We ran r2SCAN on Zr2MoPd [P4/mmm] and found that its resistivity times mean free path along worst axis is 17.2 ×10⁻¹⁶ Ω m².

When tetragonal MoMnCo2 [P4/mmm] is calculated with r2SCAN, the resistivity times mean free path along worst axis is 12.0 ×10⁻¹⁶ Ω m² and the spin polarisation of current is 42 %.

When La6FeIn2 [P-62m] is calculated with r2SCAN, the resistivity times mean free path along worst axis is 78.3 ×10⁻¹⁶ Ω m².

When monoclinic PdAu3Sn4 [P2/c] is calculated with r2SCAN, the resistivity times mean free path along worst axis is 15.0 ×10⁻¹⁶ Ω m².

When orthorhombic CaCuIn4 [Cmcm] is calculated with r2SCAN, the resistivity times mean free path along worst axis is 20.8 ×10⁻¹⁶ Ω m².

When tetragonal La2Ni3SnGe4 [P-4m2] is calculated with r2SCAN, the resistivity times mean free path along worst axis is 55.4 ×10⁻¹⁶ Ω m².

We ran r2SCAN on tetragonal La2ScPt4Sn3 [P-4m2] and found that its resistivity times mean free path along worst axis is 33.6 ×10⁻¹⁶ Ω m².

When ZrCrSi [P4/nmm] is calculated with r2SCAN, the resistivity times mean free path along worst axis is 57.3 ×10⁻¹⁶ Ω m².